Calculated properties

DFT (r2SCAN) gives the neutral oxygen vacancy (site 1 of 2) in rhombohedral LiGaMn2O6 (R3) (40 atoms per supercell) a M_tot per cell of 26 Bohr magnetons and a maximum site-projected spin moment of 3.193 Bohr magnetons.

DFT (PBEsol) gives substitutional cesium on the francium site in cubic Fr2MoAgBr6 (Fm-3m) (substitution level 1/8) a M_tot per cell of 12 Bohr magnetons and a maximum site-projected spin moment of 2.400 Bohr magnetons.